| Formula | Symmetry | Case | Theory | Calculated smallest direct gap [eV] |
|---|---|---|---|---|
| monoclinic La3AsS3 | P2_1/m | uniaxial strain ε = +1.6% along [001] | SCAN0 | 1.744 |